DFT results

Q: What does r²SCAN give for the neutral point defect O_i in trigonal ZrHf2CN2 (P-3m1, no. 164) (24-atom supercell, elemental reference states)?
A: The formation energy is -0.83 eV.

Task: estimate the GGA-PBE result for the neutral point defect V_Sb (site 1 of 2) in trigonal In3AsSb2 (P3m1, no. 156) (24-atom supercell, elemental reference states) (remark: doubtful: it includes the strain energy of another functional's geometry).
Answer: formation energy 1.68 eV

Task: estimate the PET-OMAD-S (machine-learned potential) result for the neutral point defect V_Te (next to 6 Pb) in triclinic CdPb5Te6 (P-1, no. 2) (24-atom supercell, elemental reference states).
Answer: formation energy 1.78 eV

Q: What does SevenNet-l3i5 (machine-learned potential) give for the neutral point defect V_Hf in C11b Pd2Hf (in-plane strain: +2.4% biaxial, plane: (001), cell size: 27 atoms, μ_Pd at the Pd-rich limit) (remark: doubtful)?
A: The formation energy is 0.54 eV.

Task: estimate the LDA result for the neutral point defect V_Zr (site 1 of 2) in trigonal ordered Hf0.6Zr0.4S0.6Se1.4 (P3m1, no. 156) (45-atom supercell, elemental reference states) (remark: doubtful: it includes the strain energy of another functional's geometry).
Answer: formation energy 7.62 eV

Task: estimate the r²SCAN result for the neutral point defect Zn_Cd (site 1 of 3) in monoclinic ordered Zn0.25Cd0.75S (Cm, no. 8) (32-atom supercell, elemental reference states).
Answer: formation energy -0.31 eV

Task: estimate the BLYP result for the neutral point defect W_i in hexagonal WNbTe4 (P-6m2, no. 187) (24-atom supercell, elemental reference states) (remark: doubtful: it includes the strain energy of another functional's geometry).
Answer: formation energy 3.35 eV

Q: What does optB88-vdW give for the neutral point defect V_Se (site 2 of 4) in trigonal SnTiSe4 (P3m1, no. 156) (24-atom supercell, elemental reference states) (remark: doubtful: it includes the strain energy of another functional's geometry)?
A: The formation energy is 0.91 eV.